PET-OMat-S (machine-learned potential) predicts that NaTlH4N2 (space group Pm) (at 3 GPa) has a cell volume per atom of 11.2 Å³ per atom.
GGA-PBEsol predicts that HfSnO4 (space group Pmc2_1) (using the HfTiO4 cell parameters) has a mean NN distance of 1.967 Å and a ⟨d_NN⟩ (Sn site, 5-fold coordination) of 2.018 Å.
In experiments on BeO (P63mc), the band gap is 10.6 eV. GW (G0W0 from PBE) predicts that zinc-blende beryllium monoxide has a calculated energy band gap of 9.36 eV.
PET-OMAD-S (machine-learned potential) predicts that CsInSeTe (space group Fmmm) has a lowest zone-center optical phonon frequency (negative if imaginary) of 38.70 cm⁻¹.